Computed values

compound  system  functional  remark  result
barium-doped tetragonal ZrO2 (space group P42/nmc) with Ba on 3.12% of its cation sites and compensating vacancies on 1.56% of its O sites  epitaxial constraint: polar phase (111), biaxial strain 0%, orientation of lowest energy for this phase, 1 SQS, Zr31BaO63  r2SCAN+rVV10  -  volumetric mass density 6.046 g/cm³; effective polar phonon wavenumber 194 cm⁻¹
PbBr2(cr)  chain structure, space group Pnma, 4 formula units per primitive cell  rev-vdW-DF2  -  mass per unit volume 6.643 g/cm³; minimum lattice parameter, min(a, b, c) 4.737 Å; second-shortest cell length 8.019 Å; largest unit cell dimension 9.659 Å
Pca21-phase ZrO2 doped with 12.5% La and 6.25% Ce (cation-site basis) and containing 3.12% compensating O vacancies (O-site basis)  zero stress, one Zr26La4Ce2O62 special quasirandom structure (SQS)  r2SCAN+rVV10  the polar phase is strongly distorted  volumetric mass density 6.119 g/cm³; effective polar phonon wavenumber 266 cm⁻¹
solid Co(C12H20P)(acac) (C12H20P has SMILES CC(C)(C)c1ccc(C(C)(C)C)[p-]1)  molecular solid, P-1, 2 f.u. per primitive cell  rev-vdW-DF2  -  mass per unit volume 1.357 g/cm³